Q: What does GGA-PBEsol give for a P(O) center in PuOF [P4/nmm] (1/8 substitution)?
A: The total spin moment ms of the cell is 39 Bohr magnetons and the maximum atom-resolved spin moment is 4.250 Bohr magnetons.

Task: estimate the r2SCAN+rVV10 result for a Pb(Al) center in AgZn₂AlO₄ [I4̄2m] (1/4 substitution) (remark: doubtful: the moment doesn't fit the electron count, so bands are partly filled on this k-mesh).
Answer: total spin moment ms of the cell 0.778 Bohr magnetons and maximum atom-resolved spin moment 0.111 Bohr magnetons

Q: What does DFT-LDA give for a Si(Al) center (site 2 of 3) in Al₂S₃ [R3̄] (1/16 substitution) (remark: doubtful)?
A: The total spin moment ms of the cell is 0.411 Bohr magnetons and the maximum atom-resolved spin moment is 0.083 Bohr magnetons.

Task: estimate the r²SCAN result for a neutral Cu interstitial in LaSc3O6 [R3] (40-atom cell).
Answer: total spin moment ms of the cell 1 Bohr magnetons and maximum atom-resolved spin moment 0.242 Bohr magnetons

Task: estimate the r²SCAN result for a neutral V(S) center (next to 3 Cr and 1 Ni) in Cr₄NiGaS₈ [I4̄m2] (28-atom host supercell) (remark: doubtful).
Answer: total spin moment ms of the cell 23.84 Bohr magnetons and maximum atom-resolved spin moment 3.154 Bohr magnetons

Q: What does GAM give for a Mn(Co) center (site 1 of 2) in Ru₇Co₃ [P6̄m2] (16.7% Mn doping) (remark: doubtful)?
A: The total spin moment ms of the cell is 10.52 Bohr magnetons.

Q: What does GGA-PBEsol give for a Ru(Nb) center in orthorhombic perovskite KNbO₃ (1/8 substitution)?
A: The total spin moment ms of the cell is 3 Bohr magnetons and the maximum atom-resolved spin moment is 1.420 Bohr magnetons.

Task: estimate the r²SCAN result for Nb substituting for Te (site 1 of 2) in YAgTe2O8 [I-4] (1 in 8).
Answer: total spin moment ms of the cell 1 Bohr magnetons and maximum atom-resolved spin moment 0.178 Bohr magnetons

Task: estimate the r²SCAN result for an In(Zn) center in FeZnO₃ [R3̄] (1/8 substitution).
Answer: total spin moment ms of the cell 33 Bohr magnetons

Q: What does GGA-PBEsol give for a neutral V(Rb) center in Rb₂KAt₃ [P3̄m1] (24-atom host supercell) (remark: doubtful: the moment doesn't fit the electron count, so bands are partly filled on this k-mesh)?
A: The total spin moment ms of the cell is 0.677 Bohr magnetons and the maximum atom-resolved spin moment is 0.085 Bohr magnetons.

Task: estimate the r²SCAN result for a neutral Vac(In) center in Mg₂InVO₆ [R3] (40-atom host supercell).
Answer: total spin moment ms of the cell 2.998 Bohr magnetons and maximum atom-resolved spin moment 0.655 Bohr magnetons

Q: What does r²SCAN give for a Mn(Cu) center in HfPt₆Cu [P4/mmm] (1/4 substitution) (remark: doubtful)?
A: The total spin moment ms of the cell is 4.389 Bohr magnetons.

Q: What does r2SCAN+rVV10 give for a Hf(V) center (site 2 of 2) in Sc₃VO₆ [R3̄] (1/4 substitution)?
A: The total spin moment ms of the cell is 7 Bohr magnetons and the maximum atom-resolved spin moment is 2.051 Bohr magnetons.

Q: What does optB88-vdW give for a neutral V(Li) center in Li₂HfBr₆ [P3̄1m] (27-atom host supercell)?
A: The total spin moment ms of the cell is 0.917 Bohr magnetons and the maximum atom-resolved spin moment is 0.121 Bohr magnetons.

Q: What does r2SCAN+rVV10 give for a Cr(Bi) center in Y₂BiO₂ [I4/mmm] (1/5 substitution)?
A: The total spin moment ms of the cell is 4.005 Bohr magnetons and the maximum atom-resolved spin moment is 4.544 Bohr magnetons.

Q: What does r²SCAN give for an Ir(Si) center in ilmenite-type ZnSiO₃ [R3̄] (1/8 substitution)?
A: The total spin moment ms of the cell is 1 Bohr magnetons and the maximum atom-resolved spin moment is 0.505 Bohr magnetons.

Task: estimate the DFT-LDA result for a Si(P) center (site 3 of 4) in Ga₄Al₃P₇ [I4̄m2] (14.3% Si doping) (remark: doubtful).
Answer: total spin moment ms of the cell 0.143 Bohr magnetons and maximum atom-resolved spin moment 0.035 Bohr magnetons

Q: What does AM05 give for a neutral Caᵢ center in Ca₄Sb₂S [I4̄2d] (28-atom host supercell) (remark: doubtful)?
A: The total spin moment ms of the cell is 0.006 Bohr magnetons.

Q: What does LDA+U give for a Zn(Si) center in thortveitite (Sc₂Si₂O₇) [C2/m] (1/8 substitution)?
A: The total spin moment ms of the cell is 2 Bohr magnetons and the maximum atom-resolved spin moment is 0.533 Bohr magnetons.

Q: What does rVV10 give for a Cl(S) center (site 2 of 10) in Hf₂Zr₂VS₁₀ [P3m1] (1/30 substitution) (remark: doubtful: the moment doesn't fit the electron count, so bands are partly filled on this k-mesh)?
A: The total spin moment ms of the cell is 2.748 Bohr magnetons and the maximum atom-resolved spin moment is 1.183 Bohr magnetons.

Task: estimate the GGA-PBEsol result for a neutral In vacancy (site 2 of 3) in In3Al4P6As [Cm] (42-atom cell) (remark: doubtful).
Answer: total spin moment ms of the cell 0.309 Bohr magnetons and maximum atom-resolved spin moment 0.083 Bohr magnetons

Task: estimate the r2SCAN+rVV10 result for a neutral V(Cl) center (next to 3 Mn) in MgMn₂Cl₆ [C2/m] (36-atom host supercell) (remark: not the ground state).
Answer: total spin moment ms of the cell 39 Bohr magnetons and maximum atom-resolved spin moment 4.569 Bohr magnetons

Q: What does v2-sregTM give for a Co(Li) center in ilmenite-type LiNbO₃ (25% Co doping)?
A: The total spin moment ms of the cell is 2 Bohr magnetons and the maximum atom-resolved spin moment is 1.986 Bohr magnetons.

Task: estimate the r2SCAN+rVV10 result for a neutral V(Ba) center in monoclinic Ba₂CoSi₂O₇ (24-atom host supercell).
Answer: total spin moment ms of the cell 8 Bohr magnetons and maximum atom-resolved spin moment 2.943 Bohr magnetons

Task: estimate the EV93 result for a neutral V(Mg) center (site 2 of 2) in Mg₂PbMnO₆ [R3] (40-atom host supercell).
Answer: total spin moment ms of the cell 10 Bohr magnetons and maximum atom-resolved spin moment 2.629 Bohr magnetons

Task: estimate the r2SCAN+rVV10 result for an As(Cu) center in CuSiO₃ [Pmma] (1/6 substitution) (remark: not the ground state).
Answer: total spin moment ms of the cell 4 Bohr magnetons and maximum atom-resolved spin moment 0.697 Bohr magnetons

Q: What does TASK give for a neutral Oᵢ center in RaAlO₆I [P312] (27-atom host supercell) (remark: doubtful: the cell's symmetry or starting geometry may have kept it from a lower structure)?
A: The total spin moment ms of the cell is 2 Bohr magnetons and the maximum atom-resolved spin moment is 1.391 Bohr magnetons.

Q: What does r2SCAN+rVV10 give for a neutral V(Na) center (site 2 of 2) in ordered Rb₀.₅K₁.₅NaAs [P3m1] (32-atom host supercell)?
A: The total spin moment ms of the cell is 1 Bohr magnetons and the maximum atom-resolved spin moment is 0.229 Bohr magnetons.

Q: What does GGA-PBEsol give for a Sn(P) center in BaNi₂P₂O₈ [R3̄] (1/8 substitution) (remark: not the ground state; doubtful)?
A: The total spin moment ms of the cell is 15 Bohr magnetons.

Q: What does DFT-LDA give for a Co(Ge) center in kesterite Cu₂ZnGeTe₄ (1/4 substitution) (remark: doubtful: the moment doesn't fit the electron count, so bands are partly filled on this k-mesh)?
A: The total spin moment ms of the cell is 2.047 Bohr magnetons and the maximum atom-resolved spin moment is 1.746 Bohr magnetons.

Task: estimate the GGA-PBEsol result for an Al(Ge) center (3-fold site) in ZrGe₂N₄ [R3m] (1/8 substitution).
Answer: total spin moment ms of the cell 0.979 Bohr magnetons and maximum atom-resolved spin moment 0.069 Bohr magnetons

Q: What does r²SCAN give for Sr substituting for Ba in Ba2ZnReO6 [Fm-3m] (1 in 8)?
A: The total spin moment ms of the cell is 4 Bohr magnetons and the maximum atom-resolved spin moment is 0.558 Bohr magnetons.